DFT results

TASK predicts that an O vacancy near the interface of the (001) face of monoclinic ZrO2 on amorphous SiO2 (0.8 Å into the monoclinic ZrO2 from interface 2, at a site bonded to 2 Zr) (remark: one site in one model; shallow levels aren't counted) has a stable charge with the Fermi level at the VBM of monoclinic ZrO2 of 2 e and a stable charge with the Fermi level at the CBM of monoclinic ZrO2 of -1 e.